DFT results

We ran r²SCAN+rVV10 on Fe5NiGa2 (space group I4/mmm, tetragonal) (-1% biaxial strain in the (100) plane) and found that its net magnetic moment is 1.56 μB/atom.

When Ba2Co3IrCu2 (space group Pm, monoclinic) is calculated with hybrid DFT (HSE06), the net magnetic moment is 0.76 μB/atom.

We ran hybrid DFT (HSE06) on Ba2MoZnN (space group P4/mmm, tetragonal) and found that its net magnetic moment is 0.43 μB/atom.

We ran HLE17 on orthorhombic CuGeO3 (remark: not the ground state) and found that its net magnetic moment is 0.20 μB/atom.

We ran DFT (PBEsol) on Ni2PtFe (space group P4/mmm, tetragonal) and found that its net magnetic moment is 1.18 μB/atom.

When CuAl2-type FeGe2 (-2.4% uniaxial strain along [001]) is calculated with TM, the net magnetic moment is 0.44 μB/atom.

We ran hybrid DFT (HSE06) on RhCo2Sn (space group P4/mmm) and found that its net magnetic moment is 0.89 μB/atom.

When MoN2F4 (space group P-1, triclinic) (at 1 GPa) is calculated with PBEsol+SOC, the net magnetic moment is 0.28 μB/atom.